{"formula": "orthorhombic Pt3Pd", "sg": "Cmmm", "xc": "r2SCAN", "remark": "doubtful: it includes the strain energy of another functional's geometry", "energy of formation [eV/atom]": -0.01}
{"formula": "tetragonal MgSnO3", "sg": "I4/mcm", "xc": "MACE-MPA-0 (machine-learned potential)", "energy of formation [eV/atom]": -1.90}
{"formula": "tetragonal TiNbRu2", "sg": "P4/mmm", "xc": "PBE", "energy of formation [eV/atom]": -0.48}
{"formula": "tetragonal NiMnSb", "sg": "I-4m2", "xc": "SCAN", "remark": "not the ground state; doubtful: it includes the strain energy of another functional's geometry", "energy of formation [eV/atom]": -0.33}
{"formula": "trigonal Ce2TiO6", "sg": "P-3m1", "xc": "SevenNet-l3i5 (machine-learned potential)", "energy of formation [eV/atom]": -3.16}
{"formula": "trigonal Pt4Au3Ag2Sn3", "sg": "P-3m1", "xc": "PBEsol", "energy of formation [eV/atom]": -0.17}
{"formula": "orthorhombic HfTi3", "sg": "Pmmm", "xc": "PBE", "energy of formation [eV/atom]": 0.08}
{"formula": "monoclinic Co4B3", "sg": "C2/c", "xc": "MACE-MPA-0 (machine-learned potential)", "energy of formation [eV/atom]": -0.28}
{"formula": "WSTe", "sg": "P63mc", "xc": "PBEsol", "remark": "doubtful: it includes the strain energy of another functional's geometry", "energy of formation [eV/atom]": -0.46}
{"formula": "ScGaAl2N4", "sg": "Pm", "xc": "PET-MAD-S 1.6 (machine-learned potential)", "energy of formation [eV/atom]": -1.43}
{"formula": "cubic NiSiC", "sg": "F-43m", "xc": "PBEsol", "energy of formation [eV/atom]": 0.81}
{"formula": "tetragonal HfZrGeTiO8", "sg": "I-4", "xc": "SevenNet-0+D3(BJ) (machine-learned potential)", "energy of formation [eV/atom]": -3.01}
{"formula": "cubic ScBa2BiO6", "sg": "Fm-3m", "case": "P4/mmm-ordered, unlike-pair fraction 100%", "xc": "r2SCAN+rVV10", "remark": "doubtful: it includes the strain energy of another functional's geometry", "energy of formation [eV/atom]": -2.79}
{"formula": "rhombohedral PbAl2HfO6", "sg": "R32", "xc": "PBEsol", "energy of formation [eV/atom]": -2.58}
{"formula": "cubic Mn3GaN", "sg": "Pm-3m", "xc": "PBE", "energy of formation [eV/atom]": -0.32}
{"formula": "trigonal HfPtSSe3", "sg": "P3m1", "xc": "MACE-MPA-0 (machine-learned potential)", "remark": "doubtful: it includes the strain energy of another functional's geometry", "energy of formation [eV/atom]": -0.91}